DFT results

| Compound | System | Method | Remark | Lower limit of the common logarithm of the Cu(111)-to-SiO₂ uptake-rate ratio at 150 °C | Lower limit of the common logarithm of the Cu(111)-to-SiO₂ uptake-rate ratio at 250 °C | Lower limit of the common logarithm of the Cu(111)-to-SiO₂ uptake-rate ratio at 350 °C | Upper limit of log10(R_Cu(111)/R_SiO₂) for uptake at 150 °C | Upper limit of log10(R_Cu(111)/R_SiO₂) for uptake at 250 °C | Upper limit of log10(R_Cu(111)/R_SiO₂) for uptake at 350 °C |
|---|---|---|---|---|---|---|---|---|---|
| clean Cu(111) surface versus an a-SiO₂ surface with 4.1 OH groups per nm² | initial uptake of tetrakis(tert-butoxo)hafnium after the inhibitor butylphosphonic acid (100 Pa; a layer with a one-molecule gap in each cell wherever it stays), precursor partial pressure 10 Pa | transition-state theory on optB88-vdW//r2SCAN+rVV10 (no better than guessing on published processes) | r2SCAN+rVV10 missed its lab check on sticking probabilities; first steps on ideal surfaces, not a film's selectivity; one patch of a glass that a learned potential made; the limits are for a further step that takes 1 s or no time; the slab has a lower form; this approach missed its lab check on selectivity; uptake on Cu(111) is rough; uptake on SiO2 may be too high | -32.8 | -28.4 | -25.3 | -29.2 | -25.2 | -22.5 |